Simulation summary

Compound & System & Functional & Remark & Result \\
\hline
SiO$_{2}$ on Si$_{0.75}$Ge$_{0.25}$(110) pseudomorphic to Si & Si dangling bond (backed by three Si, a centre of the Pb family) near the interface, 0.7 Å into the Si0.75Ge0.25 from interface 2, total charge 0, reaction: Si-H + HF → Si-F + H2 & r2SCAN+rVV10 & one path at one site in one model; an end point may not be fully relaxed; the products have a lower arrangement; not checked against measurements & reverse activation energy 1.21 eV; ΔE = E$_{final}$ − E$_{initial}$ 0.10 eV \\
amorphous Si3N4 with 4.3 NH2 and 4.3 NH per nm² & etch step (*N)3Si(NH2) + HCl(g) → (*N)2SiCl(NH2) + *NH (HCl breaking the Si-N back bond), at a site where one Si atom starts bonded to N at 1.73, N at 1.73, N at 1.79, N at 1.79 Å, 1.16 nm² cell & HSE06-D3(BJ)//r2SCAN+rVV10 & r2SCAN+rVV10 missed its lab check on barriers; a higher saddle may lie on the way; its edge-sharing tetrahedra may be unusually reactive; one patch of a glass that a learned potential made; one site of one small amorphous model; the saddle covers only a later part of the step; the saddle covers only part of the step; the surface is metastable, as it has a lower form & reverse activation energy 0.04 eV \\
H-covered 4H-SiC(0001) with one adatom bound to each topmost Si & etch step (*C)2SiF2 + HF(g) + H2O(g) → (*C)SiF3 + *CH + H2O(g) (HF breaking the Si-C back bond, with H2O as the proton's relay; once the site has reacted with 1 HF), 0.98 nm² cell & HSE06-D3(BJ)//r2SCAN+rVV10 & r2SCAN+rVV10 missed its lab check on barriers; a lower path may exist; on the hexagonally stacked one of this polytype's two terraces; other bonds change too & backward barrier from the surface-bound products 2.49 eV \\
O vacancy near the interface of SiO$_{2}$ on a Si$_{0.5}$Ge$_{0.5}$(001) layer strained to the Si lattice & 0.9 Å into the Si0.5Ge0.5 from interface 1, total charge 0, reaction: Si-Si + H2O → Si-OH + H-Si & HISS & one path at one site in one model; the bonds that change differ from those named; not checked against measurements & reverse activation energy 1.64 eV \\
hydroxylated (0001) slab of hexagonal La$_{2}$O$_{3}$ bearing 10.0 OH per square nanometer of surface & reaction OH* + phenol → OPh* + H2O (surface group's replacement), 1.20 nm² cell & rev-vdW-DF2//r2SCAN+rVV10 & not checked against measurements; a barrierless path may exist; a higher saddle may lie on the way; the product isn't quite the equation's; the saddle covers only a later part of the step; the saddle covers only part of the step & E$_{a}$,rev (largest minimum-to-saddle rise) 0.11 eV \\
threefold-coordinated Si atom with one dangling bond and three Si neighbours, near the interface between HfO$_{2}$ and Si(001) & 0.7 Å into the Si from interface 2, the lower (001) face of Si against HfO2, total charge 0, reaction: Si-H + H2O → Si-OH + H2 & HSE06 & one path at one site in one model; an end point may not be fully relaxed; more than one step, with one saddle converged; the path dips below its end; not checked against measurements & reverse activation energy 1.48 eV \\
Si(100)(2×1)-F, one F atop each dimer atom & etch step F(g) → F (on the site's own Sn), with none of the surface's bonds parted (the first reaction of F• near the Sn-Si back bond of (*Si)2SnF2; once the site has reacted with 1 F2; Sn in place of the reacting Si atom), 1.18 nm² cell & RPBE//r2SCAN+rVV10 & r2SCAN+rVV10 missed its lab check on barriers; a barrierless path may exist; another bond may react more easily; its electronic state is in doubt; semilocal DFT tends to lower or remove radicals' barriers; the etchant has already bound at the start; the saddle covers only part of the step; the saddle may be that of another motion & reverse activation energy 0.14 eV \\
α-cristobalite SiO$_{2}$(101) at a hydroxyl coverage of 4.9 nm⁻² (one OH per silanol Si) & reaction O-SiHCl2* + OH → O-SiCl2* + H2O (hydrogen abstraction by a radical; following O-H* + SiHCl3 → O-SiHCl2* + HCl; the grafted Si is bonded to one O of the surface), 1.63 nm² cell & RPBE//r2SCAN+rVV10 & not checked against measurements; a higher saddle may lie on the way; depends by tenths of an eV on whether the radical is hydrogen-bonded; depends on whether the radical takes a hydrogen bond; the saddle covers only a later part of the step; the saddle covers only part of the step & backward activation energy from the adsorbed product complex 1.09 eV \\